| Compound | System | Method | Remark | Result |
|---|---|---|---|---|
| an isolated pair of neutral Co and Ta atoms | lowest electronic state found, spin-unrestricted | scalar-relativistic r²SCAN | - | spin-squared expectation value ⟨S²⟩ at 0.7 Å 6.00; spin-squared expectation value ⟨S²⟩ at 0.8 Å 2.19; spin-squared expectation value ⟨S²⟩ at 0.9 Å 2.18; spin-squared expectation value ⟨S²⟩ at 1 Å 2.21; spin-squared expectation value ⟨S²⟩ at 1.1 Å 2.22; spin-squared expectation value ⟨S²⟩ at 1.2 Å 1.27 |
| N + Sc system (two neutral atoms in free space) | spin treatment: unrestricted, state: lowest found | scalar-relativistic r²SCAN | - | spin-squared expectation value ⟨S²⟩ at 0.1 Å 2.00; spin-squared expectation value ⟨S²⟩ at 0.125 Å 1.00; spin-squared expectation value ⟨S²⟩ at 0.15 Å 1.00; spin-squared expectation value ⟨S²⟩ at 0.2 Å 1.00; spin-squared expectation value ⟨S²⟩ at 0.25 Å 1.00; spin-squared expectation value ⟨S²⟩ at 0.3 Å 1.00 |
| neutral Cl atom interacting with a second neutral Cl atom in vacuum | spin treatment: unrestricted, state: lowest found | scalar-relativistic r²SCAN | - | spin-squared expectation value ⟨S²⟩ at 0.45 Å 0.00; spin-squared expectation value ⟨S²⟩ at 0.5 Å 0.00; spin-squared expectation value ⟨S²⟩ at 0.6 Å 0.00; spin-squared expectation value ⟨S²⟩ at 0.7 Å 6.01; spin-squared expectation value ⟨S²⟩ at 0.8 Å 6.01; spin-squared expectation value ⟨S²⟩ at 0.9 Å 0.00 |
| Si + Ga system (two neutral atoms in free space) | spin treatment: unrestricted, state: lowest found | scalar-relativistic r²SCAN | - | spin-squared expectation value ⟨S²⟩ at 0.5 Å 0.76; spin-squared expectation value ⟨S²⟩ at 0.6 Å 0.76; spin-squared expectation value ⟨S²⟩ at 0.7 Å 0.76; spin-squared expectation value ⟨S²⟩ at 0.8 Å 0.76; spin-squared expectation value ⟨S²⟩ at 0.9 Å 0.76; spin-squared expectation value ⟨S²⟩ at 1 Å 0.76 |
| Sc + Hf system (two neutral atoms in free space) | spin treatment: unrestricted, state: lowest found | scalar-relativistic r²SCAN | - | spin-squared expectation value ⟨S²⟩ at 0.3 Å 0.76; spin-squared expectation value ⟨S²⟩ at 0.35 Å 0.83; spin-squared expectation value ⟨S²⟩ at 0.4 Å 0.78; spin-squared expectation value ⟨S²⟩ at 0.45 Å 0.77; spin-squared expectation value ⟨S²⟩ at 0.5 Å 0.76; spin-squared expectation value ⟨S²⟩ at 0.6 Å 0.76 |
| Se + In system (two neutral atoms in free space) | spin treatment: unrestricted, state: lowest found | scalar-relativistic r²SCAN | - | spin-squared expectation value ⟨S²⟩ at 1.4 Å 0.75; spin-squared expectation value ⟨S²⟩ at 1.5 Å 0.75; spin-squared expectation value ⟨S²⟩ at 1.6 Å 0.75; spin-squared expectation value ⟨S²⟩ at 1.8 Å 0.76; spin-squared expectation value ⟨S²⟩ at 2 Å 0.76; spin-squared expectation value ⟨S²⟩ at 2.2 Å 0.76 |
| an isolated pair of neutral Zn and Ir atoms | lowest electronic state found, spin-unrestricted | scalar-relativistic r²SCAN | - | spin-squared expectation value ⟨S²⟩ at 0.35 Å 0.75; spin-squared expectation value ⟨S²⟩ at 0.4 Å 0.75; spin-squared expectation value ⟨S²⟩ at 0.45 Å 0.75; spin-squared expectation value ⟨S²⟩ at 0.5 Å 0.75; spin-squared expectation value ⟨S²⟩ at 0.6 Å 0.75; spin-squared expectation value ⟨S²⟩ at 0.7 Å 0.76 |
| N + Ir system (two neutral atoms in free space) | spin treatment: unrestricted, state: lowest found | scalar-relativistic r²SCAN | - | spin-squared expectation value ⟨S²⟩ at 0.2 Å 2.02; spin-squared expectation value ⟨S²⟩ at 0.25 Å 2.02; spin-squared expectation value ⟨S²⟩ at 0.3 Å 2.02; spin-squared expectation value ⟨S²⟩ at 0.35 Å 2.03; spin-squared expectation value ⟨S²⟩ at 0.4 Å 2.03; spin-squared expectation value ⟨S²⟩ at 0.45 Å 2.03 |
| Mg + Ge system (two neutral atoms in free space) | spin treatment: unrestricted, state: lowest found | scalar-relativistic r²SCAN | - | spin-squared expectation value ⟨S²⟩ at 1.1 Å 2.01; spin-squared expectation value ⟨S²⟩ at 1.2 Å 2.01; spin-squared expectation value ⟨S²⟩ at 1.3 Å 2.01; spin-squared expectation value ⟨S²⟩ at 1.4 Å 2.01; spin-squared expectation value ⟨S²⟩ at 1.5 Å 2.10; spin-squared expectation value ⟨S²⟩ at 1.6 Å 2.12 |
| As + Zr system (two neutral atoms in free space) | spin treatment: unrestricted, state: lowest found | scalar-relativistic r²SCAN | - | spin-squared expectation value ⟨S²⟩ at 2.2 Å 0.76 |
| O + Rh system (two neutral atoms in free space) | spin treatment: unrestricted, state: lowest found | scalar-relativistic r²SCAN | - | spin-squared expectation value ⟨S²⟩ at 1 Å 0.75; spin-squared expectation value ⟨S²⟩ at 1.1 Å 3.75; spin-squared expectation value ⟨S²⟩ at 1.2 Å 3.75; spin-squared expectation value ⟨S²⟩ at 1.3 Å 3.75; spin-squared expectation value ⟨S²⟩ at 1.4 Å 3.75; spin-squared expectation value ⟨S²⟩ at 1.5 Å 3.76 |
| Sc + Ag system (two neutral atoms in free space) | spin treatment: unrestricted, state: lowest found | scalar-relativistic r²SCAN | - | spin-squared expectation value ⟨S²⟩ at 0.25 Å 0.00; spin-squared expectation value ⟨S²⟩ at 0.3 Å 0.00; spin-squared expectation value ⟨S²⟩ at 0.35 Å 0.00; spin-squared expectation value ⟨S²⟩ at 0.4 Å 0.00; spin-squared expectation value ⟨S²⟩ at 0.45 Å 0.00; spin-squared expectation value ⟨S²⟩ at 0.5 Å 2.01 |
| He + Tc system (two neutral atoms in free space) | spin treatment: unrestricted, state: lowest found | scalar-relativistic r²SCAN | - | spin-squared expectation value ⟨S²⟩ at 2.2 Å 8.76; spin-squared expectation value ⟨S²⟩ at 2.4 Å 8.76; spin-squared expectation value ⟨S²⟩ at 2.6 Å 8.76 |
| Se + Br system (two neutral atoms in free space) | spin treatment: unrestricted, state: lowest found | scalar-relativistic r²SCAN | - | spin-squared expectation value ⟨S²⟩ at 1.3 Å 0.75; spin-squared expectation value ⟨S²⟩ at 1.4 Å 0.75; spin-squared expectation value ⟨S²⟩ at 1.5 Å 0.75; spin-squared expectation value ⟨S²⟩ at 1.6 Å 0.75; spin-squared expectation value ⟨S²⟩ at 1.8 Å 0.75; spin-squared expectation value ⟨S²⟩ at 2 Å 0.75 |
| Ar + Mo system (two neutral atoms in free space) | spin treatment: unrestricted, state: lowest found | scalar-relativistic r²SCAN | - | spin-squared expectation value ⟨S²⟩ at 0.25 Å 6.08; spin-squared expectation value ⟨S²⟩ at 0.3 Å 12; spin-squared expectation value ⟨S²⟩ at 0.35 Å 2.05; spin-squared expectation value ⟨S²⟩ at 0.4 Å 2.02; spin-squared expectation value ⟨S²⟩ at 0.45 Å 2.04; spin-squared expectation value ⟨S²⟩ at 0.5 Å 2.01 |
| Cs + Tl system (two neutral atoms in free space) | spin treatment: unrestricted, state: lowest found | scalar-relativistic r²SCAN | - | spin-squared expectation value ⟨S²⟩ at 1.5 Å 2.01; spin-squared expectation value ⟨S²⟩ at 1.6 Å 2.01; spin-squared expectation value ⟨S²⟩ at 1.8 Å 2.01; spin-squared expectation value ⟨S²⟩ at 2 Å 2.01; spin-squared expectation value ⟨S²⟩ at 2.2 Å 2.01; spin-squared expectation value ⟨S²⟩ at 2.4 Å 2.01 |
| Sr + Ag system (two neutral atoms in free space) | spin treatment: unrestricted, state: lowest found | scalar-relativistic r²SCAN | - | spin-squared expectation value ⟨S²⟩ at 1.3 Å 0.76; spin-squared expectation value ⟨S²⟩ at 1.4 Å 0.76; spin-squared expectation value ⟨S²⟩ at 1.5 Å 0.76; spin-squared expectation value ⟨S²⟩ at 1.6 Å 0.75; spin-squared expectation value ⟨S²⟩ at 1.8 Å 0.76; spin-squared expectation value ⟨S²⟩ at 2 Å 0.76 |
| an isolated pair of neutral N and In atoms | lowest electronic state found, spin-unrestricted | scalar-relativistic r²SCAN | - | spin-squared expectation value ⟨S²⟩ at 0.45 Å 0.00; spin-squared expectation value ⟨S²⟩ at 0.5 Å 0.00; spin-squared expectation value ⟨S²⟩ at 0.6 Å 0.00; spin-squared expectation value ⟨S²⟩ at 0.7 Å 0.00; spin-squared expectation value ⟨S²⟩ at 0.8 Å 0.00; spin-squared expectation value ⟨S²⟩ at 0.9 Å 0.00 |
| Ti + Ba system (two neutral atoms in free space) | spin treatment: unrestricted, state: lowest found | scalar-relativistic r²SCAN | - | spin-squared expectation value ⟨S²⟩ at 1.3 Å 6.02; spin-squared expectation value ⟨S²⟩ at 1.4 Å 6.01; spin-squared expectation value ⟨S²⟩ at 1.5 Å 6.01; spin-squared expectation value ⟨S²⟩ at 1.6 Å 6.02; spin-squared expectation value ⟨S²⟩ at 1.8 Å 6.04; spin-squared expectation value ⟨S²⟩ at 2 Å 6.05 |
| an isolated pair of neutral Mn and Fe atoms | lowest electronic state found, spin-unrestricted | scalar-relativistic r²SCAN | - | spin-squared expectation value ⟨S²⟩ at 1.1 Å 3.76; spin-squared expectation value ⟨S²⟩ at 1.2 Å 3.77; spin-squared expectation value ⟨S²⟩ at 1.3 Å 3.77; spin-squared expectation value ⟨S²⟩ at 1.4 Å 3.82; spin-squared expectation value ⟨S²⟩ at 1.5 Å 3.83; spin-squared expectation value ⟨S²⟩ at 1.6 Å 4.92 |
| I + Tl system (two neutral atoms in free space) | spin treatment: unrestricted, state: lowest found | scalar-relativistic r²SCAN | - | spin-squared expectation value ⟨S²⟩ at 0.4 Å 6.01; spin-squared expectation value ⟨S²⟩ at 0.45 Å 6.01; spin-squared expectation value ⟨S²⟩ at 0.5 Å 2.01; spin-squared expectation value ⟨S²⟩ at 0.6 Å 6.01; spin-squared expectation value ⟨S²⟩ at 0.7 Å 2.00; spin-squared expectation value ⟨S²⟩ at 0.8 Å 6.01 |
| Cl + Ar system (two neutral atoms in free space) | spin treatment: unrestricted, state: lowest found | scalar-relativistic r²SCAN | - | spin-squared expectation value ⟨S²⟩ at 1 Å 0.75; spin-squared expectation value ⟨S²⟩ at 1.1 Å 0.75; spin-squared expectation value ⟨S²⟩ at 1.2 Å 0.75; spin-squared expectation value ⟨S²⟩ at 1.3 Å 0.75; spin-squared expectation value ⟨S²⟩ at 1.4 Å 0.75; spin-squared expectation value ⟨S²⟩ at 1.5 Å 0.75 |
| an isolated pair of neutral N and La atoms | lowest electronic state found, spin-unrestricted | scalar-relativistic r²SCAN | - | spin-squared expectation value ⟨S²⟩ at 0.5 Å 2.01; spin-squared expectation value ⟨S²⟩ at 0.6 Å 0.00; spin-squared expectation value ⟨S²⟩ at 0.7 Å 0.00; spin-squared expectation value ⟨S²⟩ at 0.8 Å 2.00; spin-squared expectation value ⟨S²⟩ at 0.9 Å 0.00; spin-squared expectation value ⟨S²⟩ at 1 Å 0.00 |
| Cl + Cr system (two neutral atoms in free space) | spin treatment: unrestricted, state: lowest found | scalar-relativistic r²SCAN | - | spin-squared expectation value ⟨S²⟩ at 0.2 Å 0.78; spin-squared expectation value ⟨S²⟩ at 0.25 Å 0.78; spin-squared expectation value ⟨S²⟩ at 0.3 Å 0.77; spin-squared expectation value ⟨S²⟩ at 0.35 Å 0.76; spin-squared expectation value ⟨S²⟩ at 0.4 Å 3.75; spin-squared expectation value ⟨S²⟩ at 0.45 Å 0.75 |
| Si + Ni system (two neutral atoms in free space) | spin treatment: unrestricted, state: lowest found | scalar-relativistic r²SCAN | - | spin-squared expectation value ⟨S²⟩ at 1.1 Å 2.01; spin-squared expectation value ⟨S²⟩ at 1.2 Å 2.01; spin-squared expectation value ⟨S²⟩ at 1.3 Å 2.01; spin-squared expectation value ⟨S²⟩ at 1.4 Å 0.00; spin-squared expectation value ⟨S²⟩ at 1.5 Å 0.00; spin-squared expectation value ⟨S²⟩ at 1.6 Å 0.00 |
| Ca + Xe system (two neutral atoms in free space) | spin treatment: unrestricted, state: lowest found | scalar-relativistic r²SCAN | - | spin-squared expectation value ⟨S²⟩ at 0.25 Å 2.01; spin-squared expectation value ⟨S²⟩ at 0.3 Å 2.78; spin-squared expectation value ⟨S²⟩ at 0.35 Å 2.01; spin-squared expectation value ⟨S²⟩ at 0.4 Å 2.01; spin-squared expectation value ⟨S²⟩ at 0.45 Å 0.00; spin-squared expectation value ⟨S²⟩ at 0.5 Å 0.00 |
| Na + Ag system (two neutral atoms in free space) | spin treatment: unrestricted, state: lowest found | scalar-relativistic r²SCAN | - | spin-squared expectation value ⟨S²⟩ at 1.8 Å 0.00; spin-squared expectation value ⟨S²⟩ at 2 Å 0.00; spin-squared expectation value ⟨S²⟩ at 2.2 Å 0.00 |
| He + Ir system (two neutral atoms in free space) | spin treatment: unrestricted, state: lowest found | scalar-relativistic r²SCAN | - | spin-squared expectation value ⟨S²⟩ at 0.35 Å 0.75; spin-squared expectation value ⟨S²⟩ at 0.4 Å 0.75; spin-squared expectation value ⟨S²⟩ at 0.45 Å 0.75; spin-squared expectation value ⟨S²⟩ at 0.5 Å 0.75; spin-squared expectation value ⟨S²⟩ at 0.6 Å 0.75; spin-squared expectation value ⟨S²⟩ at 0.7 Å 0.75 |
| an isolated pair of neutral B and Cs atoms | lowest electronic state found, spin-unrestricted | scalar-relativistic r²SCAN | the basis may hold a barely bound electron too tightly | spin-squared expectation value ⟨S²⟩ at 0.15 Å 0.00; spin-squared expectation value ⟨S²⟩ at 0.45 Å 2.02 |
| Be + Ir system (two neutral atoms in free space) | spin treatment: unrestricted, state: lowest found | scalar-relativistic r²SCAN | - | spin-squared expectation value ⟨S²⟩ at 0.45 Å 0.75; spin-squared expectation value ⟨S²⟩ at 0.5 Å 0.75; spin-squared expectation value ⟨S²⟩ at 0.6 Å 0.75; spin-squared expectation value ⟨S²⟩ at 0.7 Å 0.75; spin-squared expectation value ⟨S²⟩ at 0.8 Å 0.75; spin-squared expectation value ⟨S²⟩ at 0.9 Å 0.75 |
| Co + Mo system (two neutral atoms in free space) | spin treatment: unrestricted, state: lowest found | scalar-relativistic r²SCAN | - | spin-squared expectation value ⟨S²⟩ at 0.25 Å 0.75; spin-squared expectation value ⟨S²⟩ at 0.3 Å 0.76; spin-squared expectation value ⟨S²⟩ at 0.35 Å 0.76; spin-squared expectation value ⟨S²⟩ at 0.4 Å 0.76; spin-squared expectation value ⟨S²⟩ at 0.45 Å 0.76; spin-squared expectation value ⟨S²⟩ at 0.5 Å 0.76 |
| an isolated pair of neutral Sr and I atoms | lowest electronic state found, spin-unrestricted | scalar-relativistic r²SCAN | - | spin-squared expectation value ⟨S²⟩ at 0.8 Å 0.75; spin-squared expectation value ⟨S²⟩ at 0.9 Å 0.75; spin-squared expectation value ⟨S²⟩ at 1 Å 0.75; spin-squared expectation value ⟨S²⟩ at 1.1 Å 3.76; spin-squared expectation value ⟨S²⟩ at 1.2 Å 3.76; spin-squared expectation value ⟨S²⟩ at 1.3 Å 3.76 |